Computed values

[DFT-LDA] MnCo₄Ni₃ (P-4m2), +2% [001] uniaxial strain, lateral dimensions fixed: magnetic moment per atom = 1.37 Bohr magnetons per atom
[DFT (PBEsol)] MnCoAl2 (P4/mmm): magnetic moment per atom = 0.38 Bohr magnetons per atom
[DFT (r2SCAN)] Cd₄Mn₂O₇ (Cmce): magnetic moment per atom = 0.00 Bohr magnetons per atom
[DFT (PBEsol)] Fe₃Rh (Fm-3m): magnetic moment per atom = 2.26 Bohr magnetons per atom; vs measured: Fe0.75Rh0.25 (alloy): saturation moment per atom = 2.39 μB (0 K)
[DFT (PBEsol)] FeInO3 (R32), at 4 GPa: magnetic moment per atom = 0.00 Bohr magnetons per atom
[DFT (PBEsol)] Ni4TiSiO8 (F-43m), -0.8% uniaxial strain along [001]: magnetic moment per atom = 0.57 Bohr magnetons per atom
[DFT (PBE)] K₂NaMnF₆ (I4/mmm): magnetic moment per atom = 0.40 Bohr magnetons per atom
[DFT (PBE)] CoCu (P4/nmm): magnetic moment per atom = 0.74 Bohr magnetons per atom
[PBE+U] SbVO₄ (I4₁md): magnetic moment per atom = 0.33 Bohr magnetons per atom
[DFT (r2SCAN)] CaRuO3 (Pm-3m), on the lattice of SrRuO3: magnetic moment per atom = 0.42 Bohr magnetons per atom
[DFT-LDA] HfZrVSe₆, two-dimensional structure, biaxial in-plane strain ε = +2%: magnetic moment per atom = 0.22 Bohr magnetons per atom
[DFT (PBE)] Mn₂ZrTiO₆ (R3) (remark: not the ground state): magnetic moment per atom = 1.00 Bohr magnetons per atom